Calculations on orthorhombic Be3 Cl3 P1 S2 Si1 (I2_12_12_1, no. 24) with DFT-HSE06 yield a calculated smallest direct gap of 3.94 eV.